Simulation summary

Q: What does r2SCAN meta-GGA give for Hf₂SiN₄ (Fd-3m, cubic) (+1% biaxial strain in the (111) plane)?
A: The volume is 11.6 Å³ per atom.

Task: estimate the DFT (PBE) result for HfTaC2 (C2/m) (P4/mmm order).
Answer: volume 11.8 Å³ per atom

Task: estimate the SevenNet-l3i5+D3(BJ) (machine-learned potential) result for GaIn₃O₆ (R3, rhombohedral).
Answer: volume 12.2 Å³ per atom

Q: What does DFT (PBEsol) give for B₂NP (R3m, rhombohedral)?
A: The volume is 8.7 Å³ per atom.